First-principles data

1. V<sub>2</sub>Ru<sub>4</sub>CuGe (#123), element: Ge: r2SCAN, harmonic frequency of the lowest-lying optic mode at the Brillouin-zone centre (r²SCAN, imaginary taken as negative) 77 1/cm, r2SCAN maximum zone-center phonon frequency without the nonanalytic correction 303 1/cm, minimum r2SCAN phonon frequency at cell-doubling zone-boundary points (negative if imaginary) -15 1/cm, max. imag. phonon freq. (r2SCAN, listed as negative, 0 if none) -15 1/cm, upper limit of the r2SCAN phonon spectrum 303 1/cm
2. SmS2 (C2/m): r2SCAN, harmonic frequency of the lowest-lying optic mode at the Brillouin-zone centre (r²SCAN, imaginary taken as negative) 69 1/cm, r2SCAN maximum zone-center phonon frequency without the nonanalytic correction 511 1/cm, minimum r2SCAN phonon frequency at cell-doubling zone-boundary points (negative if imaginary) 49 1/cm, max. imag. phonon freq. (r2SCAN, listed as negative, 0 if none) 0 1/cm, upper limit of the r2SCAN phonon spectrum 511 1/cm, average phonon frequency (r2SCAN) 197 1/cm